Simulation summary

At the PBEsol ΔSCF on r2SCAN+rVV10 geometries level, a Cl atom (bonded to Ge; Cl-Ge 2.37 Å; one of 2 alike) of intact adsorbed GeCl4 on β-Si3N4 (0001) with surface densities of 6.0 nm⁻² for NH2 and 6.0 nm⁻² for NH (θ = 0.67 nm⁻²) (remark: not checked against measurements; a bond of the surface opens) shows a chemical shift ΔE_b of the chlorine 2p3/2 binding energy relative to chlorine bonded to germanium in GeCl4 vapour of -4.84 eV.